- Nb8Au in I4/mmm, (110) surface, 13.7 Å film: GGA-PBEsol average DOS within approximately ±0.2 eV of the Fermi level 1.139 states/eV per atom
- Ti2Sn3S6Se4 in C2/m, sheet, 2 layers: TM average DOS within approximately ±0.2 eV of the Fermi level 0.186 states/eV per atom
- Zr3TiN4 in I4/mmm: OFR2 average DOS within approximately ±0.2 eV of the Fermi level 0.384 states/eV per atom
- ZrRuIn in Cmcm: r²SCAN average DOS within approximately ±0.2 eV of the Fermi level 0.651 states/eV per atom
- IrGa2(10-10) slab in P-62m, 18.4 Å film: HSE06 average DOS within approximately ±0.2 eV of the Fermi level 0.277 states/eV per atom
- ZrPdIn2, thin (001)-oriented layer, about 10 Å thick (on the ordered crystal's own axes), with Tl for the outermost In: rev-vdW-DF2 average DOS within approximately ±0.2 eV of the Fermi level 0.580 states/eV per atom
- Ir4Rh(110) slab in I4/m, 4.3 Å film: r²SCAN average DOS within approximately ±0.2 eV of the Fermi level 1.752 states/eV per atom
- BaRh2GeP(100) slab in I4mm, 4.0 Å film: r²SCAN (remark: doubtful) average DOS within approximately ±0.2 eV of the Fermi level 0.604 states/eV per atom
- Fe2Co3Ni2, thin (100)-oriented layer, about 8 Å thick (on the ordered crystal's own axes): HSE06 average DOS within approximately ±0.2 eV of the Fermi level 0.326 states/eV per atom, spin polarisation near the Fermi level -14.42 %, largest local spin magnetic moment μ_spin 3.399 μ_B
- TiNi4 in I4/m, (110) surface, 4.0 Å film: WC (remark: doubtful: the average over energy may be far from the value at the Fermi level itself, and can even change the other way) average DOS within approximately ±0.2 eV of the Fermi level 1.487 states/eV per atom
- CoPtCu4(10-10) slab in P-3m1, 13.5 Å film: r²SCAN average DOS within approximately ±0.2 eV of the Fermi level 0.474 states/eV per atom, spin polarisation near the Fermi level -30.01 %, largest local spin magnetic moment μ_spin 1.974 μ_B
- Co8Al(100) slab in I4/mmm, 11.1 Å film: r2SCAN+rVV10 average DOS within approximately ±0.2 eV of the Fermi level 0.745 states/eV per atom, spin polarisation near the Fermi level -65.13 %, largest local spin magnetic moment μ_spin 2.072 μ_B
- NiCu2Zn3(10-10) slab in P-3m1, 3.5 Å film: HSE06 (remark: doubtful) average DOS within approximately ±0.2 eV of the Fermi level 0.278 states/eV per atom
- Pd4AuIn in C2/m: GGA-PBEsol average DOS within approximately ±0.2 eV of the Fermi level 0.483 states/eV per atom, Hill shear modulus 51.60 GPa, modulus of elasticity (Hill average) 141.2 GPa, VRH Poisson's ratio 0.368, polycrystalline longitudinal sound velocity 4.356 km s⁻¹, transverse sound velocity v_t of the polycrystalline aggregate 1.989 km s⁻¹
- BaAu2Sn(10-10) slab in R-3m, 8.2 Å film: r²SCAN average DOS within approximately ±0.2 eV of the Fermi level 0.334 states/eV per atom
- Fe2Co2Ni in I4mm, (100) surface, 7.4 Å film: HSEsol (remark: doubtful: the run may have ended in a false, metastable or unconverged electronic or spin state) average DOS within approximately ±0.2 eV of the Fermi level 0.339 states/eV per atom, spin polarisation near the Fermi level -33.29 %, largest local spin magnetic moment μ_spin 3.244 μ_B
- Y2PtSi(010) slab in Amm2, 5.9 Å film: TASK average DOS within approximately ±0.2 eV of the Fermi level 0.730 states/eV per atom
- TiTaW(11-20) slab in P3m1, 6.8 Å film: r²SCAN average DOS within approximately ±0.2 eV of the Fermi level 1.213 states/eV per atom
- CaIrGa3 in I4mm, (100) surface, 6.3 Å film: GGA-PBEsol average DOS within approximately ±0.2 eV of the Fermi level 0.537 states/eV per atom
- MoMnFeAl(110) slab in F-43m, 4.1 Å film: r²SCAN (remark: doubtful) average DOS within approximately ±0.2 eV of the Fermi level 0.253 states/eV per atom, spin polarisation near the Fermi level -1.85 %, largest local spin magnetic moment μ_spin 3.510 μ_B
- Mo2GaC(11-20) slab in R3m, 7.5 Å film: GGA-PBEsol average DOS within approximately ±0.2 eV of the Fermi level 0.702 states/eV per atom
- LaRh2CoGa4(11-20) slab in R-3m, 8.3 Å film: GGA-PBEsol average DOS within approximately ±0.2 eV of the Fermi level 0.632 states/eV per atom
- Zr3Zn4In2(010) slab in C2/m, 8.8 Å film: r²SCAN average DOS within approximately ±0.2 eV of the Fermi level 0.706 states/eV per atom
- CoSn in P6_3/mmc: HSE06 average DOS within approximately ±0.2 eV of the Fermi level 0.395 states/eV per atom, mean Fermi velocity ⟨v_F⟩ 6.470 10⁵ m/s
- Ca4Zn2Al in R-3m, (10-11) surface, 8.7 Å film: r²SCAN average DOS within approximately ±0.2 eV of the Fermi level 0.733 states/eV per atom
- LaBi2Sb2(100) slab in Cmcm, 9.0 Å film: HISS average DOS within approximately ±0.2 eV of the Fermi level 0.415 states/eV per atom
- Ru3CoAl4 in I4/mmm: PBEsol+SOC average DOS within approximately ±0.2 eV of the Fermi level 0.665 states/eV per atom
- C38-type manganese aluminum germanide(100) slab, 9.6 Å film: GGA-PBEsol average DOS within approximately ±0.2 eV of the Fermi level 0.565 states/eV per atom, spin polarisation near the Fermi level -13.86 %, largest local spin magnetic moment μ_spin 2.524 μ_B
- Ru7Co(11-20) slab in P-6m2, 4.0 Å film: GGA-PBEsol average DOS within approximately ±0.2 eV of the Fermi level 1.409 states/eV per atom, spin polarisation near the Fermi level 0.54 %, largest local spin magnetic moment μ_spin 1.597 μ_B
- BaLaAu4(100) slab in I-4m2, 6.3 Å film: HSE06 (remark: doubtful) average DOS within approximately ±0.2 eV of the Fermi level 0.454 states/eV per atom
- CoPt2Cu(100) slab in I4/mmm, 5.7 Å film: v2-sregTM average DOS within approximately ±0.2 eV of the Fermi level 0.816 states/eV per atom, spin polarisation near the Fermi level -33.60 %, largest local spin magnetic moment μ_spin 2.217 μ_B
- Sr3Zn2Sn4(110) slab in C2/m, 8.7 Å film: LDA average DOS within approximately ±0.2 eV of the Fermi level 0.478 states/eV per atom